Calculated properties

La<sub>25.4</sub>Hf<sub>15.6</sub>O<sub>38.3</sub>N<sub>20.6</sub> glass / r²SCAN+rVV10 (remark: a learned potential made the glass) / harmonic specific heat at 500 K: 0.319 J g⁻¹ K⁻¹ / harmonic specific heat at 600 K: 0.327 J g⁻¹ K⁻¹
Al-Si-Ti-O glass (cation ratio Al:Si:Ti = 63:32:5) / r²SCAN+rVV10 (remark: a learned potential made the glass) / harmonic specific heat at 100 K: 0.241 J g⁻¹ K⁻¹ / harmonic specific heat at 150 K: 0.404 J g⁻¹ K⁻¹ / harmonic specific heat at 200 K: 0.547 J g⁻¹ K⁻¹ / harmonic specific heat at 250 K: 0.665 J g⁻¹ K⁻¹ / harmonic specific heat at 300 K: 0.761 J g⁻¹ K⁻¹ / harmonic specific heat at 400 K: 0.898 J g⁻¹ K⁻¹
IGZO glass (Ga:In:Zn = 38:34:28) / r²SCAN+rVV10 (remark: a learned potential made the glass) / harmonic specific heat at 100 K: 0.198 J g⁻¹ K⁻¹ / harmonic specific heat at 150 K: 0.283 J g⁻¹ K⁻¹ / harmonic specific heat at 200 K: 0.349 J g⁻¹ K⁻¹ / harmonic specific heat at 250 K: 0.397 J g⁻¹ K⁻¹ / harmonic specific heat at 300 K: 0.433 J g⁻¹ K⁻¹ / harmonic specific heat at 400 K: 0.478 J g⁻¹ K⁻¹
glassy iron-cobalt-boron (39 at.% Fe, 33 at.% Co and 28 at.% B) / DFT-r2SCAN (remark: a learned potential made the glass) / harmonic specific heat at 100 K: 0.223 J g⁻¹ K⁻¹ / harmonic specific heat at 150 K: 0.328 J g⁻¹ K⁻¹ / harmonic specific heat at 200 K: 0.396 J g⁻¹ K⁻¹ / harmonic specific heat at 250 K: 0.442 J g⁻¹ K⁻¹ / harmonic specific heat at 300 K: 0.472 J g⁻¹ K⁻¹ / harmonic specific heat at 400 K: 0.508 J g⁻¹ K⁻¹
Ti-doped Ta<sub>2</sub>O<sub>5</sub> glass (7 cation % Ti) / r²SCAN+rVV10 (remark: a learned potential made the glass) / harmonic specific heat at 500 K: 0.359 J g⁻¹ K⁻¹ / harmonic specific heat at 600 K: 0.373 J g⁻¹ K⁻¹
Si<sub>29.9</sub>Ca<sub>7.9</sub>O<sub>51</sub>N<sub>11.2</sub> glass / r²SCAN+rVV10 (remark: a learned potential made the glass) / harmonic specific heat at 100 K: 0.261 J g⁻¹ K⁻¹ / harmonic specific heat at 150 K: 0.409 J g⁻¹ K⁻¹ / harmonic specific heat at 200 K: 0.533 J g⁻¹ K⁻¹ / harmonic specific heat at 250 K: 0.636 J g⁻¹ K⁻¹ / harmonic specific heat at 300 K: 0.722 J g⁻¹ K⁻¹ / harmonic specific heat at 400 K: 0.851 J g⁻¹ K⁻¹
amorphous Hf59La22Ti19 oxide / r²SCAN+rVV10 (remark: a learned potential made the glass) / harmonic specific heat at 100 K: 0.136 J g⁻¹ K⁻¹ / harmonic specific heat at 150 K: 0.201 J g⁻¹ K⁻¹ / harmonic specific heat at 200 K: 0.251 J g⁻¹ K⁻¹ / harmonic specific heat at 250 K: 0.289 J g⁻¹ K⁻¹ / harmonic specific heat at 300 K: 0.316 J g⁻¹ K⁻¹ / harmonic specific heat at 400 K: 0.350 J g⁻¹ K⁻¹
germanium-antimony-selenium glass (19 at.% Ge, 27 at.% Sb and 54 at.% Se) / r²SCAN+rVV10 (remark: a learned potential made the glass) / harmonic specific heat at 500 K: 0.275 J g⁻¹ K⁻¹ / harmonic specific heat at 600 K: 0.276 J g⁻¹ K⁻¹
Na-doped SiO<sub>2</sub> glass (16 cation % Na) / r²SCAN+rVV10 (remark: a learned potential made the glass) / harmonic specific heat at 500 K: 0.986 J g⁻¹ K⁻¹ / harmonic specific heat at 600 K: 1.05 J g⁻¹ K⁻¹
antimony-selenium glass (17 at.% Sb and 83 at.% Se) / r²SCAN+rVV10 (remark: a learned potential made the glass) / harmonic specific heat at 500 K: 0.285 J g⁻¹ K⁻¹ / harmonic specific heat at 600 K: 0.286 J g⁻¹ K⁻¹
La-Zr-Ta-O glass (cation ratio La:Zr:Ta = 53:40:7) / r²SCAN+rVV10 (remark: a learned potential made the glass) / harmonic specific heat at 100 K: 0.169 J g⁻¹ K⁻¹ / harmonic specific heat at 150 K: 0.247 J g⁻¹ K⁻¹ / harmonic specific heat at 200 K: 0.303 J g⁻¹ K⁻¹ / harmonic specific heat at 250 K: 0.342 J g⁻¹ K⁻¹ / harmonic specific heat at 300 K: 0.369 J g⁻¹ K⁻¹ / harmonic specific heat at 400 K: 0.402 J g⁻¹ K⁻¹
amorphous La64Sr36 oxide / r²SCAN+rVV10 (remark: a learned potential made the glass) / harmonic specific heat at 100 K: 0.194 J g⁻¹ K⁻¹ / harmonic specific heat at 150 K: 0.266 J g⁻¹ K⁻¹ / harmonic specific heat at 200 K: 0.311 J g⁻¹ K⁻¹ / harmonic specific heat at 250 K: 0.339 J g⁻¹ K⁻¹ / harmonic specific heat at 300 K: 0.357 J g⁻¹ K⁻¹ / harmonic specific heat at 400 K: 0.378 J g⁻¹ K⁻¹
Si<sub>30.2</sub>La<sub>11.8</sub>O<sub>18</sub>N<sub>40</sub> glass / r²SCAN+rVV10 (remark: a learned potential made the glass) / harmonic specific heat at 100 K: 0.169 J g⁻¹ K⁻¹ / harmonic specific heat at 150 K: 0.264 J g⁻¹ K⁻¹ / harmonic specific heat at 200 K: 0.345 J g⁻¹ K⁻¹ / harmonic specific heat at 250 K: 0.414 J g⁻¹ K⁻¹ / harmonic specific heat at 300 K: 0.471 J g⁻¹ K⁻¹ / harmonic specific heat at 400 K: 0.554 J g⁻¹ K⁻¹
Bi-Ta-Hf-O glass (cation ratio Bi:Ta:Hf = 39:33:28) / r²SCAN+rVV10 (remark: a learned potential made the glass) / harmonic specific heat at 100 K: 0.124 J g⁻¹ K⁻¹ / harmonic specific heat at 150 K: 0.173 J g⁻¹ K⁻¹ / harmonic specific heat at 200 K: 0.211 J g⁻¹ K⁻¹ / harmonic specific heat at 250 K: 0.239 J g⁻¹ K⁻¹ / harmonic specific heat at 300 K: 0.259 J g⁻¹ K⁻¹ / harmonic specific heat at 400 K: 0.285 J g⁻¹ K⁻¹
germanium-silicon-antimony-tellurium glass (21 at.% Ge, 6 at.% Si, 28 at.% Sb and 45 at.% Te) / r²SCAN+rVV10 (remark: a learned potential made the glass) / harmonic specific heat at 100 K: 0.178 J g⁻¹ K⁻¹ / harmonic specific heat at 150 K: 0.202 J g⁻¹ K⁻¹ / harmonic specific heat at 200 K: 0.213 J g⁻¹ K⁻¹ / harmonic specific heat at 250 K: 0.218 J g⁻¹ K⁻¹ / harmonic specific heat at 300 K: 0.222 J g⁻¹ K⁻¹ / harmonic specific heat at 400 K: 0.225 J g⁻¹ K⁻¹
(Zr<sub>0.55</sub>Ti<sub>0.25</sub>Hf<sub>0.2</sub>)O<sub>2</sub> glass / r²SCAN+rVV10 (remark: a learned potential made the glass) / harmonic specific heat at 100 K: 0.164 J g⁻¹ K⁻¹ / harmonic specific heat at 150 K: 0.260 J g⁻¹ K⁻¹ / harmonic specific heat at 200 K: 0.335 J g⁻¹ K⁻¹ / harmonic specific heat at 250 K: 0.391 J g⁻¹ K⁻¹ / harmonic specific heat at 300 K: 0.432 J g⁻¹ K⁻¹ / harmonic specific heat at 400 K: 0.484 J g⁻¹ K⁻¹
Ti-Bi-Nb-O glass (cation ratio Ti:Bi:Nb = 51:40:9) / r²SCAN+rVV10 (remark: a learned potential made the glass) / harmonic specific heat at 500 K: 0.435 J g⁻¹ K⁻¹ / harmonic specific heat at 600 K: 0.449 J g⁻¹ K⁻¹
Si-K-Na-O glass (cation ratio Si:K:Na = 55:30:15) / r²SCAN+rVV10 (remark: a learned potential made the glass) / harmonic specific heat at 500 K: 0.932 J g⁻¹ K⁻¹ / harmonic specific heat at 600 K: 0.978 J g⁻¹ K⁻¹
amorphous Al55Sc35Si10 oxide / r²SCAN+rVV10 (remark: a learned potential made the glass) / harmonic specific heat at 100 K: 0.234 J g⁻¹ K⁻¹ / harmonic specific heat at 150 K: 0.398 J g⁻¹ K⁻¹ / harmonic specific heat at 200 K: 0.538 J g⁻¹ K⁻¹ / harmonic specific heat at 250 K: 0.649 J g⁻¹ K⁻¹ / harmonic specific heat at 300 K: 0.736 J g⁻¹ K⁻¹ / harmonic specific heat at 400 K: 0.854 J g⁻¹ K⁻¹
Ge<sub>3</sub>Se<sub>2</sub>S<sub>5</sub> glass / r²SCAN+rVV10 (remark: a learned potential made the glass) / harmonic specific heat at 500 K: 0.446 J g⁻¹ K⁻¹ / harmonic specific heat at 600 K: 0.452 J g⁻¹ K⁻¹
Si<sub>21.5</sub>B<sub>16.9</sub>O<sub>48</sub>N<sub>13.6</sub> glass / r²SCAN+rVV10 (remark: a learned potential made the glass) / harmonic specific heat at 100 K: 0.265 J g⁻¹ K⁻¹ / harmonic specific heat at 150 K: 0.418 J g⁻¹ K⁻¹ / harmonic specific heat at 200 K: 0.554 J g⁻¹ K⁻¹ / harmonic specific heat at 250 K: 0.673 J g⁻¹ K⁻¹ / harmonic specific heat at 300 K: 0.777 J g⁻¹ K⁻¹ / harmonic specific heat at 400 K: 0.942 J g⁻¹ K⁻¹
amorphous Zr29Y27Cu22Ti22 / DFT-r2SCAN (remark: a learned potential made the glass) / harmonic specific heat at 100 K: 0.241 J g⁻¹ K⁻¹ / harmonic specific heat at 150 K: 0.285 J g⁻¹ K⁻¹ / harmonic specific heat at 200 K: 0.304 J g⁻¹ K⁻¹ / harmonic specific heat at 250 K: 0.314 J g⁻¹ K⁻¹ / harmonic specific heat at 300 K: 0.319 J g⁻¹ K⁻¹ / harmonic specific heat at 400 K: 0.325 J g⁻¹ K⁻¹
Ti-Nb-La-O glass (cation ratio Ti:Nb:La = 50:32:18) / r²SCAN+rVV10 (remark: a learned potential made the glass) / harmonic specific heat at 500 K: 0.605 J g⁻¹ K⁻¹ / harmonic specific heat at 600 K: 0.627 J g⁻¹ K⁻¹
amorphous Ge46S40Te14 / r²SCAN+rVV10 (remark: a learned potential made the glass) / harmonic specific heat at 500 K: 0.378 J g⁻¹ K⁻¹ / harmonic specific heat at 600 K: 0.381 J g⁻¹ K⁻¹